Formula; Symmetry; Method; Remark; Result
UHf4N5; I4/m, #87; DFT (r2SCAN); -; calculated VBM–CBM gap 0.00 eV
Ba3CaMn3O9; P-6m2, #187; r²SCAN+U; -; atomic volume 14.0 Å^3/atom
Cs2TiS3; Cmcm; r²SCAN+rVV10; -; atomic volume 30.6 Å^3/atom
CrO(SO4); P-1, #2; r²SCAN+U; the magnetic order is undecided; "maximum local moment m_max 2.12 μB; μ_0M 0.29 T; FM stabilisation energy against the most favourable competing order 0.0 meV per magnetic atom"